Computed values

With revPBE, we obtain for h-holmium manganite an E_f of -2.55 eV atom⁻¹.